Simulation summary

* Si (P21/m, No. 11), (100) slab, 14.2 Å slab, dangling bonds saturated with H: r2SCAN meta-GGA (remark: doubtful: the cell isn't fully relaxed) E_vac − E_VBM 5.09 eV